DFT results

amorphous InGaZnO4 of low density (5.24 g/cm³), O atom (neighbours Ga at 1.84 Å (which has 4 O), Zn at 1.99 Å (4 O), In at 2.11 Å (5 O), In at 2.61 Å (4 O); 3.28 Å from the defect) at an O vacancy with one H 2.6 Å away (charge -1; as H on metal; the missing O was bonded to 2 In and 2 Zn; the metals nearest to the vacant site are In at 1.6 Å, In at 2.0 Å, Zn at 2.2 Å, Zn at 2.3 Å and Ga at 3.4 Å) by LAK ΔSCF on r2SCAN geometries (remark: not checked against measurements; a learned potential made the glass; metals trap two of the electrons, and in HSE06 such forms are almost never as stable as charge +1; without the cell's charged background, about 0.2 eV higher per unit of positive charge) => ΔE$_{B}$(O 1s) with respect to the pristine-film O average -0.47 eV